Calculated properties

PBEsol gives Ge3Sn2S3Te2 in Cm an average nearest-neighbor distance at the 6-coordinate Ge site of 2.832 Å.
r2SCAN+D3(BJ) gives Ge2SnSSe5 in Cm an average nearest-neighbor distance at the 6-coordinate Ge site of 2.543 Å.
r2SCAN+rVV10 gives Ge5S2Se8 in C2/m an average nearest-neighbor distance at the 6-coordinate Ge site of 2.528 Å.
r2SCAN predicts that Mg2ZrGeN4 in P2/m has an average nearest-neighbor distance at the 6-coordinate Ge site of 2.117 Å.